Computed values

cleavage of one H atom from adsorbed TiHN to form TiN* and H* on the N/Ti termination of TiN(100) by rev-vdW-DF2 => Ti-H distance in the transition state (breaking bond) 3.59 Å, magnitude of the transition state's imaginary frequency (rigid slab) 273 cm-1, net Bader charge on the adsorbate in the transition state -0.57 e, zero-point correction to the forward barrier -0.07 eV
reaction TiH(N(CH3)2)2Cl* → Ti(N(CH3)2)2Cl* + H* on Al-terminated γ-TiAl(110) by rev-vdW-DF2 => Ti-H distance in the transition state (breaking bond) 2.56 Å, magnitude of the transition state's imaginary frequency (rigid slab) 369 cm-1, net Bader charge on the adsorbate in the transition state -1.52 e, zero-point correction to the forward barrier -0.05 eV